Pnma IrGe(001) on F-43m GaP(100) by r2SCAN+rVV10 with HSE06 band edges (remark: this method failed a lab check: a barrier's change between two metals on one substrate) → n-type SBH 1.37 eV, p-type SBH 0.844 eV
P3m1 CuScS2(11-20) on I41/amd ZrSiO4(100) by r2SCAN+rVV10 with HSE06 band edges → valence band lineup (film measured from the substrate) 4.21 eV, conduction band lineup (film measured from the substrate) -0.433 eV
Ga0.5In0.5As–Ga0.625In0.375As heterointerface, pseudomorphic on Ga0.625In0.375As(110) by HSE06 + spin-orbit coupling → conduction band lineup (second layer measured from the first layer) -0.0165 eV, valence band lineup (first layer measured from the second layer) 0.0410 eV, calculated Eg(first layer) 0.727 eV, calculated Eg(second layer) 0.751 eV
Mo₃B₂(110)/tetragonal hafnium oxide (100), lattice match 2 by r2SCAN+rVV10 → d_min (film–substrate) 2.13 Å, dipole-induced potential shift at the interface 1.78 eV